First-principles data

crystal; symmetry; method; remark; mean atomic volume [A^3/atom]
CuCd2GaS4; #82; PBEsol; -; 21.2
rock-salt SnAs; #225; PBEsol; -; 23.4
RuRhP; #216; BLYP; -; 15.2
CaCuSi2; #194; MACE-MPA-0 (machine-learned potential); -; 18.2
D022 TiAl3; -; LDA; -; 15.1
Na2MgSiTe4; #82; r2SCAN; doubtful: it relaxed to a cell whose proportions differ from the given one's by over 8%; 34.5
LiRuCl6; R-3; PBEsol; not the ground state; 21.3
Sc2TiIn3; #123; PBEsol; -; 20.4
Mn2FeSi; #216; HISS; "not the ground state; doubtful: the cell isn't fully relaxed"; 14.6
TaW2Mo5; #139; PBEsol; -; 15.6
Ti2CdN; Cmcm; PET-OMat-S (machine-learned potential); -; 14.4
Y4Au3Li; P4/mmm; AM05; -; 23.0